Computed values

[r²SCAN] tetragonal LaMnSbO [P4/nmm]: electron density of states mass = 4.5 m_e, effective density of conduction states at 300 K = 2.4e+20 per cm³, distance to the next conduction band of its spin = 0.00 eV, hole mass = 0.55 m_e, hole density of states mass = 2.4 m_e, effective density of valence states at 300 K = 9.4e+19 per cm³
[r²SCAN] tetragonal Mn2Co2RhIrAl2 [P-4m2]: resistivity times mean free path along worst axis = 25.0 ×10⁻¹⁶ Ω m², spin polarisation of current = 21 %
[r2SCAN+U] TiVF6 [R-3]: Curie temperature = 76 K, mean field temperature = 88 K, Curie Weiss temperature = 88 K, magnon bandwidth = 22 meV, spin wave stiffness = 104 meV Å², exchange stiffness = 1.1 pJ/m
[r2SCAN shifted to the HSE06 gap] trigonal NaCuMnSe2 [P3m1]: calculated onset above band gap = 0.04 eV, onset of direct absorption at 10 per μm = 2.93 eV, direct absorption at 589 nm = 2.9 per μm, efficiency of an ideal solar cell 0.5 μm thick by direct absorption = 25.3 %
[r2SCAN+rVV10] monoclinic CuGaTeSe [Cc]: elastic constant (C11) = 111 GPa, elastic constant (C12) = 30.0 GPa, elastic constant (C13) = 52.3 GPa, elastic constant (C22) = 111 GPa, elastic constant (C23) = 52.3 GPa, elastic constant (C33) = 89.8 GPa
[r2SCAN+rVV10 shifted to the HSE06 gap] orthorhombic RbK2AlP2 [Ibam]: refractive index at 589 nm (along a) = 2.96, refractive index at 589 nm (along b) = 2.83, refractive index at 589 nm (along c) = 2.74
[r2SCAN+U+rVV10] monoclinic HgFe2Br8 [C2/m]: electrons per atom (filled shells, Hg 5d) = 10, band centre from the valence band top (filled shells, Hg 5d) = -5.65 eV, electrons per atom (filled shells, Fe 3d) = 5.9, band centre from the valence band top (filled shells, Fe 3d) = -5.49 eV, electrons per atom (filled shells, Br 4p) = 5.5, band centre from the valence band top (filled shells, Br 4p) = -1.55 eV
[r²SCAN] orthorhombic Fe2HfIn [Pmma]: mean Bader basin volume (Fe) = 13.6 Å³, mean Bader basin volume (Hf) = 16.4 Å³, mean Bader basin volume (In) = 23.4 Å³
[r²SCAN] monoclinic Ca8ZnAl2 [C2/m]: shear modulus = 16.9 GPa, Young's modulus = 41.6 GPa, Poisson ratio = 0.23, density = 2.07 g/cm³, hydrostatic bulk modulus = 25.3 GPa, universal anisotropy index = 0.92
[r2SCAN+U+rVV10] hexagonal CsVI3 [P6_3/mmc]: mean Bader charge (Cs) = 0.84 e, mean Bader charge (V) = 1.22 e, mean Bader charge (I) = -0.69 e
[r²SCAN] tetragonal La2Ni3SnGe4 [P-4m2]: field gradient Vzz (La) = 5.42 ×10²¹ V/m², field gradient's asymmetry (La) = 0.76, quadrupole coupling size (La) = 27.0 MHz, highest NQR line (La) = 5.44 MHz, field gradient Vzz (Sn) = -8.17 ×10²¹ V/m², field gradient's asymmetry (Sn) = 0.00
[r²SCAN] monoclinic V4Mo2C3As3 [C2/c]: energy of formation = -0.45 eV per atom
[r²SCAN] SrAl2 [Imma]: unscreened plasma energy of free electrons = 2.42 eV, least unscreened plasma energy over polarisations = 1.86 eV, lowest plasmon = 12.22 eV, sunlight absorbed by an opaque piece = 43 %, daylight through a 10 nm film = 14 %, width of hyperbolic range = 0.00 eV
[r²SCAN] triclinic Mn3Fe9Co [P1]: volume = 12.0 Å³ per atom
[r²SCAN] hexagonal Y3NiGa3Ge2 [P-62m]: interband ε2 (3 eV) = 21, interband ε2 (5 eV) = 8.2
[r²SCAN] orthorhombic Zr2NiIr [Pmn2_1]: volume = 17.6 Å³ per atom